First-principles data

interstitial O atom in the vicinity of the a-ZrO2/a-Al2O3 interface, on the a-ZrO2 side, 5.3 Å from interface 1, bonds to Zr: 3 at charge +2, 3 at charge -2 by HSE (remark: one site in one model; a metastable level; the glass itself may hold the carrier; the defect moves or rebonds away from this site; not converged with the cell's size; its depth differs with its charge; this method missed its lab check; includes rebonding) => vertical level above valence band of amorphous ZrO2 (charge +2 to +1) 2.84 eV, relaxation energy after the vertical transition (charge +2 to +1) 1.90 eV, mass-weighted displacement ΔQ between the charge states (+2/+1) 12.0 amu^½ Å
gallium zinc oxide (amorphous, 2 Ga per 1 Zn), O atom (bonded to 2 Ga and 1 Zn; 3.01 Å from the defect) at an O vacancy (charge +2; the missing O was bonded to 2 Ga and 1 Zn; nearest metals Zn at 1.9 Å, Ga at 2.5 Å, Ga at 2.8 Å, Ga at 2.8 Å and Ga at 3.2 Å) by r²SCAN (remark: not checked against measurements; a learned potential made the glass; without the cell's charged background, about 0.2 eV higher per unit of positive charge; with the core hole its sign may differ) => initial-state O 1s binding-energy shift (relative to its element's mean in the defect-free film) 0.42 eV, initial-state O 1s binding-energy shift (relative to the same atom without the defect) 0.31 eV